First-principles data

We ran rev-vdW-DF2 on Rh(CH₃)(CO)₂(ads) on Rh(111) (remark: this method missed its lab check) and found that its reaction energy to form it from solid rhodium and gaseous CH₄, H₂O and H₂ is 2.99 eV.

When CH3NCH adsorbed on Si-terminated C54-TiSi2(111) is calculated with r2SCAN+rVV10//rev-vdW-DF2 (remark: the same calculation in rev-vdW-DF2 missed its lab check), the formation energy referenced to gas-phase CH₄, NH₃ and H₂ is 2.11 eV.

We ran r2SCAN+rVV10//rev-vdW-DF2 on CH2C(CH2)CH2O adsorbed on Ru(0001) (remark: the same calculation in rev-vdW-DF2 missed its lab check) and found that its formation energy referenced to gas-phase CH₄, H₂O and H₂ is 2.85 eV.

When atomic H adsorbed on Si-terminated tetragonal MoSi2(112) precovered with 1.6 N(CH3)2 per nm² (1.24 nm² surface supercell) is calculated with optB88-vdW//rev-vdW-DF2 (remark: the same calculation in rev-vdW-DF2 missed its lab check on clean surfaces), the energy of formation from H₂(g) is -0.47 eV and the change in adsorption energy relative to the clean surface (positive = weaker binding) is 0.07 eV.

When Ir(CH2CHCHCH2)Cp adsorbed on Ir(111) is calculated with r2SCAN+rVV10//rev-vdW-DF2 (remark: the same calculation in rev-vdW-DF2 missed its lab check), the formation energy (against Ir(CH2CHCHCH2)Cp(g)) is -1.34 eV and the formation energy relative to Ir(s), CH₄(g) and H₂(g) is 11.31 eV.

We ran RPBE//rev-vdW-DF2 on SiI₃ surface species on an WSi₂(112) slab (tetragonal, Si-terminated) (remark: the same calculation in rev-vdW-DF2 missed its lab check) and found that its formation energy referenced to gas-phase HI, SiH₄ and H₂ is -2.43 eV.

We ran rev-vdW-DF2 on adsorbed C2 on β-phase Mo₂N(001) with a mixed Mo–N termination (remark: this method missed its lab check) and found that its formation energy ΔE_f with respect to gaseous CH₄ and H₂ is 2.65 eV.

We ran HSE06 on substitutional F at the O site in a-InGaZnO with In:Ga:Zn = 5:1:6 (substituting for O that had bonds to Ga (1.90 Å), Zn (1.97 and 2.12 Å) and In (2.11 Å), n-type limit (E_F at CBM), ½F₂ and ½O₂ reservoirs) (remark: a learned potential made the glass; not checked against measurements; one site in one model) and found that its energy required to form the defect in charge state +1 is -1.30 eV.

When one Cl atom replacing one O atom in a-InGaZnO₄ cooled at a rate of 3 K ps⁻¹ (Fermi level at the conduction band edge, reference states ½Cl₂ and ½O₂, oxygen site with original nearest neighbors Zn (1.98 Å) and In (2.15, 2.17, 2.19 Å)) is calculated with HSE06 (relaxed in HSE06) (remark: a learned potential made the glass; not checked against measurements; one site in one model; includes a lasting rearrangement of the glass), the energy required to form the defect in charge state -1 is 3.94 eV.

We ran r²SCAN on substitutional N on the O site in amorphous In-Ga-O (In:Ga = 3:1) (O site, originally CN = 4 with r(O–Ga) = 1.89, 1.98 Å and r(O–In) = 2.15, 2.45 Å, E_C − E_F = 0, w.r.t. ½N₂ and ½O₂) (remark: a learned potential made the glass; not checked against measurements, and a related check on crystals missed; a single hole may be bound too weakly; one site in one model) and found that its energy required to form the defect in charge state 0 is 4.69 eV.

When an N vacancy near the Si₃N₄/polar-Al₀.₂₅Ga₀.₇₅N interfaces (2.3 Å into amorphous Si₃N₄ from interface 2 (N face, (0001̄), of Al₀.₂₅Ga₀.₇₅N), site bonded to 3 Si, E_F at the Al₀.₂₅Ga₀.₇₅N VBM, relative to N₂ molecules) is calculated with HSE06 (remark: one site in one model; the defect moves or rebonds away from this site; not converged with the cell's size; not checked against measurements), the formation energy of the -1 charge state is 5.46 eV, the formation energy of the -2 charge state is 10.96 eV and the formation energy of the -3 charge state is 15.02 eV.

When Ti(NH₂)Cl₂ adsorbed on TiN(100) exposing both N and Ti atoms is calculated with rev-vdW-DF2 (remark: this method missed its lab check), the reaction energy to form it from solid titanium and gaseous HCl, NH₃ and H₂ is -5.26 eV.